Calculated properties

Within r2SCAN+rVV10, an Al (100)/CuScO$_2$ (11-20) junction (remark: this method failed a lab check: work of separation) is found to have a work of interfacial separation of 1.44 J/m².